First-principles data

vapor-phase SiF$_{2}$ insertion into a bond of CuI producing Cu(SiF$_{2}$I) by ωB97X-D3(BJ) → Cu-I distance (reacting bond in the first reactant) 2.37 Å, Cu-I Mayer bond order (reacting bond in the first reactant) 1.04, Hirshfeld charge on the Cu in the first reactant 0.36 e